Simulation summary

rock-salt MgSe (Fm-3m), (001) surface, 16.3 Å film by r2SCAN => EA 3.00 eV
rhombohedral BaSrTi2O6 (BST50) (R3m) by HSEsol => calculated largest energy gap near the Fermi level 3.575 eV, calculated HOMO-LUMO gap 3.575 eV [experiment: Ba0.5Sr0.5TiO3 (alloy, Pm-3m): optical gap 3.2 eV (film, spin-coated at 8000 rpm on Si(100), annealed 850 C, reflectance Tauc plot)]
orthorhombic HfZrN (Cmmm) by PBE => cell parameter a 7.545 Å, lattice parameter b 7.685 Å, lattice parameter c 3.280 Å, density 9.910 g cm⁻³, mean distance to the closest neighbouring atom 2.247 Å, shortest nearest-neighbor distance 2.232 Å
orthorhombic Ge2Sc3SbSe4Te4 (C222) by PBE => average bond length from Sb to its 6 closest atoms 2.966 Å
Y4C4I3Br, sheet by PBEsol (remark: doubtful) => work function φ 4.47 eV
rhombohedral Be2Pb2As3P (R3m) by PBEsol => DOS within ~0.4 eV of EF 0.146 states/eV per atom
orthorhombic InGa3AlSb5 (Imm2), Al_Sb^0 defect (site 5 of 5), supercell of 30 atoms by PBE => calculated HOMO-LUMO gap 0.000 eV
cubic Nb (niobium) (Im-3m), (111) slab, film thickness 4.7 Å by rev-vdW-DF2 => work function φ 3.87 eV [experiment: work function 4.36 eV (bcc, single crystal, (111) face)]